{"formula": "CdSnO3", "sg": "R32", "xc": "PBE+D3(BJ)", "lowest optical phonon at the zone centre (negative if imaginary) [cm⁻¹]": 87.78}
{"formula": "CsCl-type PdCa", "xc": "LDA", "remark": "doubtful", "mean Fermi velocity [10⁵ m/s]": 4.173}
{"formula": "monoclinic Na₂CO₃", "case": "+2% biaxial strain in the (010) plane, other dimensions held", "xc": "PBE", "remark": "doubtful", "hole mass (harmonic mean over directions) [m_e]": 3.073}
{"formula": "AlB2-type ZrB₂", "sg": "P6/mmm", "xc": "r²SCAN", "lowest optical phonon at the zone centre (negative if imaginary) [cm⁻¹]": 453.9}
{"formula": "CsI", "sg": "Fm-3m", "case": "-3% biaxial strain in the (001) plane", "xc": "PBEsol", "lowest optical phonon at the zone centre (negative if imaginary) [cm⁻¹]": 55.28}
{"formula": "RuTaGe", "sg": "P4/nmm", "xc": "MACE-MPA-0 (machine-learned potential)", "remark": "without LO-TO splitting", "highest zone-center phonon [cm-1]": 253}
{"formula": "AlGa₄As₃Sb₂", "sg": "Cm", "case": "-1.6% biaxial strain in the (001) plane", "xc": "SevenNet-l3i5 (machine-learned potential)", "volume [Å³/atom]": 26}
{"formula": "PdNi2", "sg": "Immm", "xc": "PBE", "density [g/cm³]": 9.899, "mean distance to the nearest neighbour [Å]": 2.550, "lattice constant a [Å]": 2.652, "lattice constant b [Å]": 3.572, "lattice constant c [Å]": 7.927, "mean distance from the Pd site to its 12 nearest neighbours [Å]": 2.617}
{"formula": "ordered Si₀.₅Sn₀.₅", "sg": "R3m", "case": "-1.5% uniaxial strain along [11-20]", "xc": "PBE", "volume [Å³/atom]": 28}
{"formula": "Ruddlesden-Popper TiSr₂O₄", "xc": "PBEsol", "hole mass (harmonic mean over directions) [m_e]": 1.437}
{"formula": "Ga₂Y", "sg": "P6/mmm", "case": "-3% uniaxial strain along [0001]", "xc": "r²SCAN", "density of states within about 0.2 eV of the Fermi level [states/eV per atom]": 0.379, "mean Fermi velocity [10⁵ m/s]": 6.739}
{"formula": "ordered Ga₀.₅Al₀.₅N", "sg": "R3m", "case": "+1.5% uniaxial strain along [11-20]", "xc": "PBEsol", "mean transverse strain [%]": -0.381}